Simulation summary

Compound  Symmetry  Functional  Average V-site bond length (8 nearest neighbors) [Å]
Pd3PtGe2V2  #6  PBEsol  2.673
VNbMo2  P2/m  PBEsol  2.696
W3VSe2Te6  #6  PBE+D3(BJ)  2.694